Compound	Symmetry	Method	Formation energy [eV per atom]
tetragonal Cd2Rh	P4/mmm, no. 123	r2SCAN+rVV10	-0.16